Simulation summary

transition-state theory on RPBE with r2SCAN+rVV10's prefactor gives a single Ru adatom on Cu(100) with Ga in a quarter of its top layer (remark: not checked against measurements; the added element's arrangement is assumed) a single-path hopping rate in the most favorable direction at 25 °C of 0.0075 s⁻¹, a single-path hopping rate in the most favorable direction at 100 °C of 6.7 s⁻¹, a single-path hopping rate in the most favorable direction at 250 °C of 15000 s⁻¹ and a single-path hopping rate in the most favorable direction at 400 °C of 1.1e+06 s⁻¹.

transition-state theory on r2SCAN+rVV10 predicts that a single Cu adatom on one layer of pseudomorphic Rh on Ru(0001) (remark: not checked against measurements; the added element's arrangement is assumed) has a single-path hopping rate in the most favorable direction at 25 °C of 3.2e+10 s⁻¹ and a single-path hopping rate in the most favorable direction at 100 °C of 7.2e+10 s⁻¹.